Calculated properties

crystal; symmetry; case; measured; functional; remark; result
a-InGaZnO (In:Ga:Zn = 3:1:1); -; "In atom (bonded to 5 O; 3.15 Å from the defect) at interstitial H (charge +1; as a hydroxyl; nearest metals In at 2.6 Å, In at 2.6 Å, In at 2.8 Å, In at 2.9 Å and In at 3.1 Å)"; -; HSE06 on r2SCAN geometries; "such values missed their lab check, which had only other elements; a learned potential made the glass"; ¹¹⁵In nuclear quadrupole coupling constant (C_Q) -334 MHz
aqueous cleavage of the Sn-O bond of Sn(CH3)(OH)2-OSn(OH)2CH3 (a cluster model of a tin-oxo resist) by acid hydrolysis with H3O⁺; -; 1 M etchant, +3 explicit H2O, hydrolytic cleavage; -; LC-ωPBE-D3(BJ)/SMD//B3LYP-D4; "this method missed its lab check; includes the metal's uptake of water; the metal may hold too few waters; forms with a further bridge, which can be much lower, were left out"; "G(reactant complex) − G(separated reactants) at 25 °C -23.7 kJ/mol; Gibbs free energy change from the separated reactants to the product complex at 25 °C -11.2 kJ/mol"
Ni5Al3; Cmmm; -; -; optB88-vdW//rev-vdW-DF2; not checked against measurements; "ΔfG at T = 200 °C within the harmonic approximation -0.561 eV/atom; ΔfG at T = 300 °C within the harmonic approximation -0.559 eV/atom; ΔfG at T = 400 °C within the harmonic approximation -0.557 eV/atom"
OH-terminated a-WO3 (4.1 OH/nm²) as a model for tungsten native oxide; -; reaction H2 → H* + H*, lateral cell area: 1.46 nm²; -; HSE06-D3(BJ)//r2SCAN+rVV10; "r2SCAN+rVV10 missed its lab check on barriers; one patch of a glass that a learned potential made"; "ΔE‡ (from the adsorbed state) 1.75 eV; transition-state energy referenced to the reactants at infinite separation 1.62 eV"
gaseous WBr; -; -; -; r2SCAN-D4//PBE0-D3(BJ); -; energy of the broken-symmetry quartet relative to the sextet 72.0 kJ/mol
gas-phase dissociative electron attachment e⁻ + GaMe2F → GaMe2⁻ + F; -; -; -; B2GP-PLYP-D3(BJ)//ωB97X-D3(BJ); not checked against measurements; thermodynamic threshold energy at 0 K 4.90 eV
amorphous In-Ga-Zn oxide (In:Ga:Zn = 1:2:1); -; "Ga atom (bonded to 4 O; 3.71 Å from the defect) at interstitial H (charge -1; as a hydroxyl; nearest metals In at 2.6 Å, Ga at 2.6 Å, In at 2.6 Å, Ga at 2.9 Å and Ga at 3.3 Å)"; -; HSE06 on r2SCAN geometries; "such values missed their lab check; a learned potential made the glass; metals trap two of the electrons, and in HSE06 such forms are almost never as stable as charge +1; includes a lasting rearrangement of the glass"; nuclear quadrupole coupling constant C_Q of ⁷¹Ga -17.3 MHz
gaseous C2F3; -; name: trifluorovinyl radical; -; r2SCAN-D4//ωB97X-D3(BJ); a ground state's spin is unsure; adiabatic ionisation energy 9.71 eV
osbornite (TiN); -; Ti-vacancy-assisted migration of Ti-site Ag, path: the lowest for long-range travel; -; r2SCAN; "a rival form or path lies close; not checked against measurements"; "migration volume (positive if pressure raises the barrier) 5.6 Å3; biaxial strain sensitivity of the activation energy for migration, (001) plane, tension positive, signed minimum over orientations -175 meV/%; strain derivative of the migration barrier for biaxial strain in the (001) plane (tensile positive), maximum over orientations -155 meV/%; (∂Em/∂ε)_min over orientations, uniaxial stress along [100], tension positive -72 meV/%; upper limit over orientations of the slope of hopping barrier versus tensile strain, uniaxial loading along [100] -56 meV/%"
polar Pca2₁ HfO2 containing Ba on 3.12% of cation sites together with compensating O-site vacancies on 1.56% of O sites; -; (111) film, εxx = εyy = -3%, single SQS cell (Hf31BaO63); -; r2SCAN+rVV10; not checked against measurements; "mean static relative permittivity at constant strain 20.2; ε⊥ (static, normal to the film plane, fixed strain) 22.2; ⟨ε∞⟩ 4.75; long-axis (a) static dielectric constant, strain-clamped 17.9; εb at fixed strain (static) 20.2; clamped static relative permittivity along the polar axis c 22.5"
otherwise clean Si(001)-2×1, with one Ge atom just under the site; -; "reaction BH2* → BH* + H* (decomposition of an adsorbed fragment; the group's H moves to a surface Si atom that is three or more bonds from its site, and its B atom bonds to a surface Si atom that is two bonds from its site) at the two atoms of one dimer (Si-BH2 and Si-H), 2.36 nm² cell"; -; rev-vdW-DF2//r2SCAN+rVV10; "not checked against measurements; the path was followed in a higher electronic state; the surface rearranged as it relaxed"; reaction energy -0.27 eV
bare Si(100), with buckled dimers (p(2×2)); -; reaction SiH3Me → SiCH5* + H* (SiH3Me = methylsilane), 1.18 nm² cell; -; optB88-vdW//r2SCAN+rVV10; not checked against measurements; reaction energy from the separated reactants to the adsorbed products -1.82 eV
aqueous equilibrium [AgI2]⁻ + I⁻ ⇌ [AgI3]²⁻; -; -; -; LC-ωPBE-D3(BJ)/SMD//B3LYP-D4 with no outer waters; "the same calculation in ωB97M-V/SMD missed its lab check; the method's mean absolute error on like measurements is 8.8 log units"; log10 K_assoc at T = 25 °C 1.3
CO adlayer on Al-terminated Al3Ti(110); -; simulation cell of 1.4 nm² in the surface plane; -; RPBE//rev-vdW-DF2; "not checked against measurements; the surface itself rearranges; at best metastable in rev-vdW-DF2; a forced packing, past saturation"; average chemisorption or physisorption energy per adsorbate at 15.0 per nm², negative if bound -0.04 eV
a-InGaZnO (In:Ga:Zn = 2:1:2); -; "Zn atom (bonded to 3 O; to 4 O without the defect; 1.51 Å from the defect) at an O vacancy (charge 0; the missing O was bonded to 1 In and 3 Zn; nearest metals Zn at 1.5 Å, Zn at 1.6 Å, In at 2.0 Å, Zn at 3.1 Å and Ga at 3.6 Å)"; -; r2SCAN; "such values missed their lab check; a learned potential made the glass"; "⁶⁷Zn C_Q 16.4 MHz; asymmetry ηQ of the quadrupole coupling tensor 0.75"
the reaction Ir(C2H4)(Cp)* → Ir(Cp)* + C2H4* on Al/Ir-terminated IrAl(110); -; -; -; rev-vdW-DF2; this method missed its lab check; activation energy (Ea) relative to the adsorbed reactant state 1.27 eV
the reaction SiH3SiH2SiH2* → SiH2SiH2* + SiH3* on Si-terminated ZrSi2(021) (axes c < a < b); -; -; -; harmonic transition-state theory on rev-vdW-DF2; this method missed its lab check on barriers; "lg(k_fwd/s⁻¹) at 200 °C 8.2; lg(k_fwd/s⁻¹) at 300 °C 9.0; lg(k_fwd/s⁻¹) at 400 °C 9.6; lg(k_rev/s⁻¹) at 300 °C, site-normalised, unit coverages -4.5"
fluorite-type PtAl2; Fm-3m; -; a = 5.922 Å (cubic); RPBE; -; a 5.9806 angstrom
loss of F⁻ from GeFCl2 on gas-phase electron attachment to leave neutral GeCl2; -; -; -; B2GP-PLYP-D3(BJ)//ωB97X-D3(BJ); not checked against measurements; thermodynamic threshold energy at 0 K -0.20 eV
dissociation step *cyclo[CH(SiH)CHCHCHCH] → *C5H5 + *SiH on MoSi2(10-11) (hexagonal, Si-terminated); -; -; -; optB88-vdW//rev-vdW-DF2; not checked against measurements; energy of reaction with all species adsorbed separately 0.32 eV
the reaction CFO* → CO* + F* on Ir(211); -; -; -; RPBE//rev-vdW-DF2; the saddle is mainly another motion than the bond's breaking; activation energy (Ea) relative to the adsorbed reactant state 0.43 eV
the reaction CH3C(C)CHCCH3* + O* → CH3C(C)CHCCH2* + OH* on Ru(0001); -; -; -; harmonic transition-state theory on optB88-vdW//rev-vdW-DF2; the same calculation in rev-vdW-DF2 missed its lab check on barriers; "log10 of the site-normalized forward rate constant in s⁻¹ at unit coverages, 200 °C -1.0; log10 of the site-normalized forward rate constant in s⁻¹ at unit coverages, 300 °C 1.5; log10 of the site-normalized forward rate constant in s⁻¹ at unit coverages, 400 °C 3.2; lg(k_rev/s⁻¹) at 300 °C, site-normalised, unit coverages 5.1"
oxygen vacancy in a TaC(001)/m-HfO2(001)/TaC(001) electrode stack; -; in m-HfO2, 4.6 Å from the outermost atomic plane of the electrode at interface 1, coordinated by 3 Hf, 7.5×10¹³ cm⁻²; -; LAK; "one site in one model; not checked against measurements"; "E_f at the electrode's EF (O2 molecule reference) 6.51 eV; E_scav(O), this site → interstitial in the electrode interior (negative = exothermic) 8.19 eV; energy change on transferring O from this site to a pre-existing C vacancy in the gate metal (negative if favorable) 3.85 eV; segregation energy of this site's O to the nearer interface (negative = segregation favored) 2.31 eV"
reaction Sn(O)H(g) + e⁻ → SnO⁻(g) + H(g); -; -; -; r2SCAN-D4//ωB97X-D3(BJ); not checked against measurements; thermodynamic threshold energy at 0 K 0.17 eV